| Formula | Space group | Method | Result |
|---|---|---|---|
| tetragonal CaNi2Ge2 | No. 139 | DFT-r2SCAN | formation energy of the most stable exchange antisite pair 1.70 eV |
| orthorhombic Ti3CSb | No. 74 | DFT-r2SCAN | rigidity modulus 67 GPa; Young's modulus of elasticity 176 GPa |
| (100) orthorhombic Sc3SbTe2 surface | No. 71 | DFT-r2SCAN | ΔE_ads of undissociated H2 at the r²SCAN level -0.23 eV |
| tetragonal La2ScSi2 | No. 127 | the RPA on formation and cohesion (on r2SCAN's orbitals) | RPA formation energy -0.72 eV per atom |